Crystal  Symmetry  System  Functional  Remark  Result
tetragonal Fe₄ZnAl₃  I4/mmm  -  revTPSS  -  volume 11.8 Å³/atom
tetragonal AgCd₈ (301)  I4/mmm  -  r2SCAN  -  surface energy 0.38 J/m2
tetragonal Zn₂AsI  I4̄2d  -  r²SCAN+rVV10  -  density 5.16 g/cm³; energy above competing phases 3 meV/atom; cohesive energy 2.35 eV/atom
wulfenite (PbMoO₄)  -  -  DD-r²SCANH with spin-orbit coupling  -  excess of the least direct gap over the band gap by DD-r2SCANH 0.14 eV
cubic Ti₄Pt₄Ge₃Sb  P4̄3m  -  r2SCAN  the magnetic order is undecided  largest atomic moment 0.30 μB; magnetisation 0.05 T; size of the spin polarisation at Fermi level 94 %; lead of parallel spins over the best other order 3 meV per magnetic atom
hexagonal Ir₂SnSb (213̄0)  P6̄m2  -  r2SCAN  -  surface energy 1.42 J/m2
tetragonal MgCdTe₂  I4̄2d  -  a fit to the RPA's screening (on r²SCAN's bands)  -  inverse range of the screening 1.11 Å⁻¹
alpha-LiNbWO₆  -  -  r2SCAN  -  theoretical least direct gap 2.92 eV
HoTe3  P-3m1  (0001) surface  r²SCAN+D4  -  surface energy 0.09 J/m2
orthorhombic Mg₂PI  Pna2₁  -  HSE06  -  theoretical band gap 3.02 eV
monoclinic Nb₃VWReB₄  Pm  -  r2SCAN  -  bulk modulus 294 GPa
CsScZr2N4  R-3m  -  r2SCAN  -  bulk modulus 147 GPa
triclinic BAs₃N  P1  -  r2SCAN  -  volume 22.7 Å³/atom
monoclinic BeZn₂Si₃As₆ (001)  C2  -  r2SCAN  may be polar  surface energy 1.05 J/m2
tetragonal V₃Cu₄  I4/mmm  -  r2SCAN  -  volume 12.5 Å³/atom
monoclinic YB₃O₆  P2₁  -  HSE06  -  theoretical least direct gap 7.01 eV
Al18AsN17  I-42d  neutral N vacancy, N-rich  r2SCAN  -  formation energy 5.11 eV
ZrMnSi  P-62m  -  r2SCAN  -  formation energy -0.76 eV/atom
hexagonal ThPt₃Be₂  P6/mmm  -  r2SCAN  -  largest atomic moment 0.10 μB; magnetisation 0.03 T; size of the spin polarisation at Fermi level 19 %
MoCoGeAs  P21/m  -  r2SCAN  -  formation energy -0.13 eV/atom
ThFeAl  P-62m  -  r2SCAN  -  density 8.72 g/cm³; energy above competing phases 66 meV/atom; cohesive energy 4.92 eV/atom; states at Fermi level 0.61 per eV per atom
PaB2C  R-3m  -  r2SCAN  -  density 9.61 g/cm³; energy above competing phases 63 meV/atom; cohesive energy 7.16 eV/atom; states at Fermi level 0.47 per eV per atom
tetragonal CsAuSn₁₄Te₁₄  I4/m  -  r²SCAN+rVV10  -  magnetic moment 0.00 μB/atom
tetragonal Pm₅Si₃  I4/mcm  -  r2SCAN  4f moments left out; the magnetic order is undecided  magnetic moment 0.05 μB/atom